{"compound": "reconstruction of clean monoclinic HfO2(001) in which 2 F were then put in place of O at 5.7 per nm²", "system": "recoil ejection of F from the surface, kick along the outward normal to the F atom, which has 1 F-Hf bond to the surface and is outermost, 1.06 nm² cell at 0 K", "method": "r2SCAN molecular dynamics", "remark": "not checked against measurements; the fragment may still share charge with the slab where its flight was stopped", "recoil ejection threshold [eV]": 7.82, "E_th(recoil)/E_removal(frozen atoms)": 1.07}